Simulation summary

According to DFT-r2SCAN, RbClF [I4/mmm] has a magnetic moment of 0.00 μB/atom. At the r2SCAN+rVV10 level, NaScSe2 [R-3m] shows a magnetic moment of 0.00 μB/atom.